Computed values

[LAK] chalcopyrite MgSiN2 (I-42d): electron band mass = 0.43 m₀
[r²SCAN] Ni₇AgIn₄ (No. 44), under an applied pressure of 10 GPa: first-shell Ni bond distance (max.) = 2.942 angstrom, volume strain εV = -5.826 %
[optPBE-vdW] MoPt3NiSi7 (Pmm2): density of states within about 0.4 eV of the Fermi energy = 0.506 states/eV per atom
[vdW-DF-cx] yttrium hexaboride (No. 221), biaxial ε∥ = +2%, (110) plane: calculated band-gap energy = 0.00 eV